At the DFT (LDA) level, a neutral vacancy on the Si sublattice (V$_\text{Si}$) (site 1 of 4) in Sn$_4$Si$_4$C$_5$Ge$_3$ in P1 (supercell of 32 atoms) shows an electronic density of states near the Fermi level (within about 0.4 eV) of 0.164 states/eV per atom.